DFT results

ZrCoRuSn in F-43m by DFT-r2SCAN → average Bader charge of Zr 1.52 e, average Bader charge of Co -0.36 e, average Bader charge of Ru -1.25 e, average Bader charge of Sn 0.08 e